First-principles data

(0001)-oriented LiScS<sub>2</sub> surface (R-3m), terminated at a different atomic plane | DFT (r2SCAN) (remark: may be polar) | surface energy: 1.42 J/m²
(103)-oriented LaCu<sub>2</sub>P<sub>2</sub> surface (I4/mmm) | r2SCAN+rVV10 | surface energy: 0.91 J/m²
(001)-oriented Sc<sub>2</sub>MgGa<sub>2</sub> surface (P4/mbm) | DFT-PBE | surface energy: 1.33 J/m²
(10-13)-oriented KAuGe surface (P6<sub>3</sub>/mmc) | DFT-PBE | surface energy: 0.37 J/m²
(001)-oriented ZrGa<sub>2</sub> surface (P4/nmm) | DFT (r2SCAN) | surface energy: 1.37 J/m²
(001)-oriented ZrIr<sub>5</sub>AuAl<sub>3</sub> surface (P4/mmm) | DFT (r2SCAN) | surface energy: 1.93 J/m²
(20-21)-oriented AcRh<sub>3</sub>B<sub>2</sub> surface (P6/mmm) | DFT (r2SCAN) | surface energy: 1.36 J/m²
(110)-oriented AcRu<sub>4</sub>B<sub>4</sub> surface (P4<sub>2</sub>/n) | DFT (r2SCAN) | surface energy: 2.02 J/m²
(10-11)-oriented ThRu<sub>3</sub>B<sub>2</sub> surface (P6/mmm) | DFT-PBE | surface energy: 2.02 J/m²
(11-20)-oriented Ba<sub>2</sub>NiSi<sub>3</sub> surface (P-62m), different cut, spin-unpolarized | DFT (r2SCAN) | surface energy: 0.71 J/m²
(011)-oriented Mg<sub>5</sub>Cu<sub>3</sub>Sb<sub>5</sub> surface (Imm2) | DFT (r2SCAN) | surface energy: 0.76 J/m²
(010)-oriented La<sub>2</sub>Ni<sub>2</sub>In surface (Cmmm), spin-restricted | DFT-PBE | surface energy: 0.89 J/m²